Calculated properties

Calculations on polar orthorhombic (Pca21) ZrO2 (clamped to the polar phase's (101) plane at -3% biaxial strain, in its own lowest orientation) with r²SCAN+rVV10 yield a mean net Bader charge of Zr of 2.68 e and a mean net Bader charge of O of -1.34 e.